- Ruddlesden–Popper Ba3Zr2O7, Cl at the O position (Cl_O), Wyckoff position 4e at (0, 0, 0.31): r2SCAN with HSE06 band edges (+/0) defect level above the top of the valence band 4.68 eV, (+/0) defect level below the bottom of the conduction band 0.00 eV
- Sc2Se3 in Fddd, interstitial Li: r2SCAN with HSE06 band edges (+/0) defect level above the top of the valence band 1.44 eV, (+/0) defect level below the bottom of the conduction band 0.02 eV
- SrZnPF in P4/nmm, H interstitial defect (H_i): DFT-HSE06 (+/-) defect level above the top of the valence band 1.44 eV, (+/-) defect level below the bottom of the conduction band 0.27 eV
- K2LiGaF6 in Fm-3m, native F interstitial (F_i): r2SCAN with HSE06 band edges (+/0) defect level above the top of the valence band 1.48 eV, (+/0) defect level below the bottom of the conduction band 7.55 eV, (0/-) defect level above the top of the valence band 3.58 eV, (0/-) defect level below the bottom of the conduction band 5.45 eV